| compound | system | theory | remark | Zr–O distance (attacked atom to leaving atom) [Å] | d(Zr–O) between the attacked atom and the O from the molecule [Å] | distance of the transferred hydrogen atom from the molecule's oxygen atom [Å] | distance d(O–H) between the leaving and transferred atoms [Å] |
|---|---|---|---|---|---|---|---|
| vitreous ZrO2 | reaction Zr-O + CH3OH → Zr-OCH3 + H-O of one molecule with one Zr-O bond, at one 2.18 Å bond picked for a low product, with the attacked Zr bonded to 6 O, and the leaving O to 4 Zr at angles of 100°, 103° and 106° to the bond, with the molecule beside it, before it reacts | r²SCAN+rVV10 | a learned potential made the glass; other bonds change too | 2.15 | 2.42 | 1.02 | 3.10 |